Calculated properties

We ran CHGNet 0.3.0 (machine-learned potential) on tetragonal Pr2PdO4 (I4/mmm) and found that its elastic tensor component C44 is 10.06 GPa, its ν (Hill average) is 0.406, its v_L (polycrystal) is 4.579 km/s, its isotropic aggregate V_S is 1.819 km/s and its Debye temperature Θ_D from the average sound velocity is 249.5 K. We ran PET-OMAD-S (machine-learned potential) on tetragonal NbWMo2Si8 (I-4m2) and found that its elastic tensor component C44 is 155.3 GPa. When cubic Li3In (Fm-3m) is calculated with revPBE, the elastic tensor component C44 is 25.57 GPa, the ν (Hill average) is 0.257, the v_L (polycrystal) is 3.769 km/s, the isotropic aggregate V_S is 2.154 km/s and the Debye temperature Θ_D from the average sound velocity is 266.7 K. When hexagonal NbMoN2 (P-6m2) is calculated with PET-OMAD-S (machine-learned potential), the elastic tensor component C44 is 156.3 GPa. We ran LDA on trigonal Al3NP2 (P3m1) and found that its elastic tensor component C44 is 46.11 GPa, its ν (Hill average) is 0.283, its empirically estimated Vickers hardness is 8.005 GPa, its v_L (polycrystal) is 8.146 km/s, its isotropic aggregate V_S is 4.480 km/s and its Debye temperature Θ_D from the average sound velocity is 584.7 K. We ran r2SCAN on bcc tungsten and found that its elastic tensor component C44 is 152.2 GPa, its ν (Hill average) is 0.285, its v_L (polycrystal) is 5.287 km/s, its isotropic aggregate V_S is 2.898 km/s and its Debye temperature Θ_D from the average sound velocity is 381.9 K. As measured, W (Im-3m) has a C44 of 161 GPa (bcc, single crystal, 298 K), a Poisson's ratio of 0.284 (bcc, 293 K), a longitudinal speed of sound of 5410 m/s, a transverse speed of sound of 2890 m/s (298 K, annealed) and a Debye temperature of 315 K (calorimetric, fit at T near theta/2). We ran PET-OMat-S (machine-learned potential) on Ti2AgIn (P4mm) (remark: doubtful: the cell is unstable against strain in DFT) and found that its elastic tensor component C44 is 60.70 GPa and its ν (Hill average) is 0.356. When rhombohedral KHgAs3O6 (R3) is calculated with MACE-MPA-0 (machine-learned potential), the elastic tensor component C44 is 4.70 GPa, the ν (Hill average) is 0.408, the v_L (polycrystal) is 2.582 km/s, the isotropic aggregate V_S is 1.017 km/s and the Debye temperature Θ_D from the average sound velocity is 125.4 K.